DFT-r2SCAN predicts that the point defect Cd_Ti in Ba3Ti2O6 (I4/mmm, No. 139) (1 in every 6 substituted) has a substitution energy of 2.91 eV. SevenNet-l3i5 (machine-learned potential) predicts that Ti6Ga2C (Fm-3m) has a formation energy per atom of -0.53 eV/atom. DFT-r2SCAN predicts that a neutral vanadium-on-In antisite defect (site 1 of 2) in ZnIn2VO6 (P1, No. 1) (30 atoms/cell) has a calculated width of the largest electronic gap close to EF of 1.390 eV and a calculated E_LUMO − E_HOMO of 0.350 eV. PET-OMAD-S (machine-learned potential) predicts that La6AlSb2 (P-62m) has a volume per atom of 31.5 Å³ per atom. optPBE-vdW gives the IrNi2Sb6 (10-11) surface (P-31m, No. 162) (film thickness 11.3 Å) an electronic DOS in a window of about ±0.2 eV centered on the Fermi energy of 0.465 states/eV per atom. DFT-r2SCAN predicts that a neutral Cu interstitial in RbAuC2 (P4/mmm) (32-atom cell, from the pure elements) has an energy of formation of 1.61 eV. DFT-HSE06 predicts that the RhAu4 (110) surface (I4/m, No. 87) (film thickness 13.5 Å) (remark: doubtful: it includes the strain energy of another functional's geometry) has a surface energy of 1.21 J m-2. r2SCAN+D3(BJ) gives the scheelite yttrium orthoniobate (001) surface (film thickness 8.2 Å) a surface energy of 1.20 J m-2. BEEF-vdW predicts that the ThCd2 (11-20) surface (P6/mmm, No. 191) (film thickness 10.0 Å) has an E_vac − EF of 4.04 eV. DFT-PBEsol predicts that the point defect Fe_Rh in TiRh3 (P6_3/mmc, No. 194) (1 in every 18 substituted) has an electronic DOS in a window of about ±0.4 eV centered on the Fermi energy of 0.907 states/eV per atom, a spin polarization near the Fermi level of -5.04 %, a net spin magnetization integrated over the cell of 3.024 μB and a maximum local spin moment of 2.610 μB. DFT-PBEsol gives Re substituting for Sn in chalcopyrite ZnSnAs2 (I-42d) (1 in 8) a net spin magnetization integrated over the cell of 1 μB and a maximum local spin moment of 0.423 μB. BLYP gives the palladium monosulfide (11-20) surface (P6_3/mmc, No. 194) (film thickness 7.2 Å) (remark: doubtful: it includes the strain energy of another functional's geometry) a surface energy of 0.21 J m-2. DFT-r2SCAN predicts that the neutral point defect V_Ta in TaMn2Si (Fm-3m, No. 225) (32-atom supercell, referenced to the pure elements) has an energy of formation of 0.90 eV. vdW-DF2 predicts that the neutral point defect Al_Co (next to 7 Al and 1 Ti) in TiCo6Al5 (Cmmm, No. 65) (36-atom supercell, referenced to the pure elements) (remark: doubtful: it includes the strain energy of another functional's geometry) has an energy of formation of 1.99 eV. r2SCAN+rVV10 gives YNiAl2 (Cmcm, No. 63) a formation energy per atom of -0.69 eV/atom. DFT-PBEsol gives the point defect Ba_La in CsRbLa2O4 (P-6m2, No. 187) (1 in every 8 substituted) a substitution energy of 4.05 eV. DFT-r2SCAN gives the point defect Zr_Ta in HfTaAg (P4/nmm, No. 129) (1 in every 8 substituted) an a of 3.430 Å, a unit cell dimension c of 9.699 Å, a doped-site bond distance d_avg, averaged over the 14 nearest neighbours of 3.139 Å and a change in average atomic volume of 1.079 %. DFT-HSE06 predicts that the Cs2WO2F4 (010) surface (C2/m, No. 12) (film thickness 6.1 Å) has a surface energy of 0.17 J m-2. vdW-DF3-opt1 gives Ti2Pt2S6TeSe (P1, No. 1) a formation energy per atom of -0.90 eV/atom. WC predicts that the caesium tribromide (11-20) surface (R-3m, No. 166) (film thickness 16.0 Å) has a calculated energy band gap of 1.93 eV. r2SCAN+D3(BJ) predicts that the point defect P_Se (next to 3 Zr) in Hf2ZrSe2Te4 (P3m1, No. 156) (1 in every 8 substituted) has an electronic DOS in a window of about ±0.4 eV centered on the Fermi energy of 0.171 states/eV per atom. DFT-r2SCAN predicts that the point defect In_Si in ordered Sn0.5Ge0.25Si0.25 (P-6m2, No. 187) (1 in every 8 substituted) has an a of 4.296 Å, a unit cell dimension c of 14.21 Å, a doped-site bond distance d_avg, averaged over the 4 nearest neighbours of 2.701 Å and a change in average atomic volume of 1.556 %. DFT (LDA) gives the neutral point defect H_i in MoRuIrO6 (P3m1, No. 156) (36 atoms/cell) an electronic DOS in a window of about ±0.4 eV centered on the Fermi energy of 0.367 states/eV per atom, a spin polarization near the Fermi level of -4.24 %, a net spin magnetization integrated over the cell of 7.392 μB and a maximum local spin moment of 1.495 μB. DFT-PBEsol gives the neutral point defect Hf_Na (site 1 of 2) in Na2GeHfSe4 (P2/m, No. 10) (32-atom supercell, referenced to the pure elements) an energy of formation of 1.25 eV.